Calculated properties

Ca2 Gd1 O3 in #164 by PBEsol+U (remark: not the ground state) -> mean density of states in a window of roughly ±0.2 eV centred on E_F 0.178 states/eV per atom, spin polarization near E_F 7.44 %, highest spin magnetic moment among all atomic sites 6.929 μB
Cl6 In2 Pb1 Zn1 in #146 by GGA-PBEsol -> K_0 25 GPa
Si1 Zn2 in #225, biaxially strained by -1% in the (001) plane by r²SCAN (remark: without LO-TO splitting) -> ω_max(Γ) 249 cm-1
Ba1 In3 Mg1 in #119, biaxially strained by +0.5% in the (001) plane by GGA-PBEsol (remark: without LO-TO splitting) -> ω_max(Γ) 195 cm-1
C8 Pb1 Si7 in #216 by PET-OMAD-S (machine-learned potential) -> volume per atom 11.2 Å³ per atom
N3 Nb2 Ta1 in #123 by optB86b-vdW -> volume per atom 12.8 Å³ per atom
SrCa2Zn2P4 in C2/m by MACE-MPA-0 (machine-learned potential) -> formation energy -0.85 eV atom⁻¹
LaCoH6 in R-3m by DFT-LDA (remark: without LO-TO splitting) -> ω_max(Γ) 1951 cm-1
Sb1 Te1 Y2 in #166 by DFT-LDA -> volume per atom 27.7 Å³ per atom
CrB-type YGe in #63, under uniaxial strain of -3.6% in the [100] direction by r²SCAN -> frequency of the lowest Γ-point optical mode (negative values denote imaginary frequencies) 109.7 cm-1
C3 Ge1 Sn1 Zr3 in #25 by SCAN (remark: doubtful: it includes the strain energy of another functional's geometry) -> formation energy -0.09 eV atom⁻¹
Al1 As2 Ga2 P1 in #8 by r²SCAN -> total (electronic + ionic) dielectric constant 11.5
Ca2Au3Ga in Pmm2 by PET-OMat-S (machine-learned potential) -> formation energy -0.73 eV atom⁻¹
Br3 Cl1 Ge2 La4 in #8 by HSE06+D3(BJ) (remark: doubtful: it includes the strain energy of another functional's geometry) -> formation energy -1.84 eV atom⁻¹
K2SnCl6 in P-3m1 by PET-MAD-S 1.6 (machine-learned potential) -> elastic stiffness coefficient c11 36.90 GPa, elastic stiffness coefficient c12 11.22 GPa, elastic stiffness coefficient c13 3.29 GPa, elastic stiffness coefficient c33 14.11 GPa, elastic stiffness coefficient c44 -1.82 GPa, highest Γ-point phonon frequency of the simulation cell 305.6 cm-1
Au3 In1 Sb2 in #139 by r²SCAN -> mean density of states in a window of roughly ±0.2 eV centred on E_F 0.389 states/eV per atom
Ga2 In1 Se2 in #160 by GGA-PBEsol (remark: without LO-TO splitting) -> ω_max(Γ) 167 cm-1
Cu1 Fe1 Pd2 in #123, under uniaxial strain of -1.5% in the [001] direction by GGA-PBEsol -> volume per atom 13.1 Å³ per atom
C2 N2 Ta1 Zr3 in #187 by PET-OMat-S (machine-learned potential) -> elastic stiffness coefficient c44 118.3 GPa, Poisson's ratio (Hill) 0.248, longitudinal wave velocity of the polycrystalline aggregate 7.054 km s⁻¹, transverse sound velocity v_t of the polycrystalline aggregate 4.084 km s⁻¹, Debye temperature from elastic wave velocities 587.8 K
Cd1 Se3 Te1 Zn3 in #156, under uniaxial strain of +0.75% in the [11-20] direction by Stillinger-Weber (force field) (remark: without LO-TO splitting) -> ω_max(Γ) 322 cm-1
LaAuCu2 in R3m by r²SCAN -> volume per atom 20.2 Å³ per atom
orthorhombic GeS in #62, +3% shear, axes [010] and [100] by BEEF-vdW -> elastic strain energy 0.811 meV per atom, σ_shear 0.368 GPa
Au1 Ga1 Zr2 in #25 by HSE (remark: doubtful: it includes the strain energy of another functional's geometry) -> formation energy -0.52 eV atom⁻¹
Hf1 Li3 Na1 S4 in #215 by AM05 -> K_0 21 GPa